Calculated properties

- the reaction OCHCC(O)O* → CC(O)O* + HCO* on Ir(100): rev-vdW-DF2 (remark: not checked against measurements) reaction energy (each species adsorbed separately) 0.16 eV
- hydrogen-free a-SiOC containing 9 at.% carbon (Si42C10O64 cell), reaction Si-C + HCl → Si-Cl + H-C of one molecule with one Si-C bond, at one 1.97 Å bond picked for a low transition state, with the attacked Si bonded to 2 O and 2 C, and the leaving C to 4 Si at angles of 84°, 104° and 129° to the bond: r2SCAN on r2SCAN+rVV10 geometries (remark: the same calculation in r2SCAN+rVV10 missed its lab check on reaction energies; the glass is a bond-switching model) reaction energy (from the free gas and the empty glass, negative if favourable) 0.53 eV
- dissociation of adsorbed Al(iPr-amd)(C2H5)2 into adsorbed Al(C2H5)2 and adsorbed iPr-amd on Al-terminated Ni2Al3(10-11), iPr-amd: N,N'-diisopropylacetamidinate: rev-vdW-DF2 (remark: this method puts whole depositions too far uphill) reaction energy (each species adsorbed separately) -0.43 eV
- surface reaction SiH(ads) → H(ads) + Si(ads) on Rh(100): rev-vdW-DF2 (remark: not checked against measurements) reaction energy (each species adsorbed separately) -0.24 eV
- Si(100)-(2×1), with one F on each dimer atom, etch step (*Si)2SnF2 → the surface without it + SnF2(g) (SnF2 leaving; once the site has reacted with 1 F2; Sn in place of the reacting Si atom), 1.18 nm² cell: RPBE//r2SCAN+rVV10 (remark: r2SCAN+rVV10 missed its lab check on desorption) reaction energy (to the separated products) 0.62 eV
- elementary step CH3CH2OH* → CH3CHOH* + H* on (CH3)3CN-covered Mo(110) with 2.9 preadsorbed (CH3)3CN per nm², 1.75 nm² cell: optB88-vdW//rev-vdW-DF2 (remark: not checked against measurements) reaction energy (each species adsorbed separately) -0.36 eV
- surface reaction NH3* + I* → NH2* + HI* on an Al/Cu-terminated θ-CuAl2(101) slab: r2SCAN+rVV10//rev-vdW-DF2 (remark: not checked against measurements) reaction energy (each species adsorbed separately) 1.52 eV
- SiO2 (amorphous, OH coverage 4.1 nm⁻²), reaction O-H* + O-Ga(NMe2)2* → (O)2Ga(NMe2)* + HNMe2 (later ligand exchange; following O-H* + Ga(NMe2)3 → O-Ga(NMe2)2* + HNMe2; the grafted Ga is bonded to one O and one OH of the surface), 1.45 nm² cell: HSE06-D3(BJ)//r2SCAN+rVV10 with a ωB97M-V cluster correction (remark: not checked against measurements; one patch of a glass that a learned potential made; the starting surface has a lower form) reaction energy (to the separated products) 2.29 eV, reaction energy (to the adsorbed products, before desorption) -0.09 eV, desorption energy of the gaseous product 2.38 eV
- hydrogen loss from adsorbed CNH2 (CNH2* → CNH* + H*) on the Mo/Si-terminated (110) slab of tetragonal MoSi2: rev-vdW-DF2 (remark: not checked against measurements) reaction energy (each species adsorbed separately) 0.59 eV
- CH3C(CH2)NCHCHNC(CH3)CH3* dissociation to CH3C(CH3)NCHCHN* + CH3CCH2* on NiAl(100)-Al: optB88-vdW//rev-vdW-DF2 (remark: not checked against measurements) reaction energy (each species adsorbed separately) -0.02 eV
- adsorbate-free Si0.75Ge0.25(001)-(2×1) with its in-plane lattice constrained to that of Si (−1.0%), reaction Ga (adatom) + Si (top layer) → Ga (top layer) + Si (adatom) (an adatom's exchange into the top layer), 2.36 nm² cell: rev-vdW-DF2//r2SCAN+rVV10 (remark: not checked against measurements; a bare dimer is flat rather than buckled in some state; one random arrangement of the alloy) reaction energy 0.64 eV
- the reaction SiH* → H* + Si* on Pt(111): RPBE//rev-vdW-DF2 (remark: not checked against measurements) reaction energy (each species adsorbed separately) 0.08 eV
- otherwise bare InSb(110), reaction H* + H* → H2(g) (recombinative desorption) at two top atoms that face each other across a trough (In-H and Sb-H), 1.80 nm² cell: r2SCAN+rVV10 (remark: not checked against measurements) reaction energy (to the separated products) -0.64 eV, reaction energy (to the adsorbed products, before desorption) -0.71 eV, desorption energy of the gaseous product 0.07 eV
- clean monoclinic ZrO2(-111) surface, ligand transfer O* + SiF4 → O-SiF3* + F*, which hands F to a top Zr atom (originally bonded to 6 O), 1.33 nm² cell: rev-vdW-DF2//r2SCAN+rVV10 (remark: not checked against measurements; the ligand ends on another atom) reaction energy (from the separated reactants to the product, at the best site found) -1.82 eV
- reaction HfH(NH2)CpCl* → Hf(NH2)CpCl* + H* on Hf/N-terminated HfN(100): optB88-vdW//rev-vdW-DF2 (remark: this method puts whole depositions too far uphill) reaction energy (each species adsorbed separately) 0.72 eV
- Al(C2H5)3Cl(ads) → Al(C2H5)2Cl(ads) + C2H5(ads) on η2-phase CuAl(001), Al/Cu-terminated, Miller indices referred to axes b < c < a: r2SCAN+rVV10//rev-vdW-DF2 (remark: this method puts whole depositions too far uphill) reaction energy (each species adsorbed separately) -0.76 eV
- reaction Co(tmeda)Cl2* → Co(CH3N(CH2)CH2CH2N(CH3)CH3)Cl2* + H* on Co/Si-terminated CoSi2(110), tmeda: tetramethylethylenediamine: RPBE//rev-vdW-DF2 (remark: this method puts whole depositions too far uphill) reaction energy (each species adsorbed separately) -0.23 eV
- reaction Ti(N(CH3)2)3(NH2)(Cp)* → Ti(N(CH3)2)3(Cp)* + NH2* on N/Ti-terminated TiN(100): RPBE//rev-vdW-DF2 (remark: this method puts whole depositions too far uphill) reaction energy (each species adsorbed separately) 0.18 eV
- amorphous As2Se3, reaction As-Se + HF → As-F + H-Se of one molecule with one As-Se bond, at one 2.4 Å bond picked as typical, with the attacked As bonded to 3 Se, and the leaving Se to 2 As at an angle of 106° to the bond: rev-vdW-DF2 on r2SCAN+rVV10 geometries (remark: the same calculation in r2SCAN+rVV10 missed its lab check on reaction energies; a learned potential made the glass) reaction energy (from the free gas and the empty glass, negative if favourable) 0.43 eV
- the reaction Zr(CH3CH(CH2)CH3)Br3* → Zr(CH3C(CH2)CH3)Br3* + H* on Al-terminated D023-ZrAl3(110): r2SCAN+rVV10//rev-vdW-DF2 (remark: this method puts whole depositions too far uphill) reaction energy (each species adsorbed separately) 0.05 eV
- amorphous GeSe2 network, reaction Ge-Se + HBr → Ge-Br + H-Se of one molecule with one Ge-Se bond, mean over 3 typical bonds: rev-vdW-DF2 on r2SCAN+rVV10 geometries (remark: the same calculation in r2SCAN+rVV10 missed its lab check on reaction energies; a learned potential made the glass; at some sites the attacked bond doesn't fully break) reaction energy (from the free gas and the empty glass, negative if favourable) 0.22 eV
- the reaction CH3CHCH* → CH2CHCH* + H* on Ni/Si-terminated NiSi(010) (axes b < a < c): optB88-vdW//rev-vdW-DF2 (remark: not checked against measurements) reaction energy (each species adsorbed separately) -0.14 eV
- the reaction SiCl2OC(CH3)(CHC(CH3)(O))* → acac* + SiCl2* on Sc/Si-terminated ScSi(010) (axes c < a < b), acac: acetylacetonate: rev-vdW-DF2 (remark: not checked against measurements) reaction energy (each species adsorbed separately) -0.57 eV
- the reaction SiH4* → SiH3* + H* on Si-terminated tetragonal WSi2(112) precovered with 4.8 CH3 per nm², 1.24 nm² cell: RPBE//rev-vdW-DF2 (remark: not checked against measurements) reaction energy (each species adsorbed separately) 0.33 eV